DFT results

Within DFT-r2SCAN, Sr₄Ta₂O₉ [P6₃/m] (remark: has imaginary modes) is found to have a most imaginary phonon frequency of -33 cm-1 and a highest phonon frequency of 815 cm-1.
Within DFT-r2SCAN, NaTaN₂ [R-3m] (remark: has imaginary modes) is found to have a most imaginary phonon frequency of -55 cm-1 and a highest phonon frequency of 719 cm-1.
Within r2SCAN+rVV10, Ba₄AsPO [Cmcm] (remark: has imaginary modes) is found to have a most imaginary phonon frequency of -81 cm-1 and a highest phonon frequency of 411 cm-1.
Within DFT-r2SCAN, alpha′H-Ca2SiO4 [Pnma] (remark: has imaginary modes) is found to have a most imaginary phonon frequency of -53 cm-1, a highest phonon frequency of 1017 cm-1 and a highest longitudinal phonon frequency at gamma of 1017 cm-1.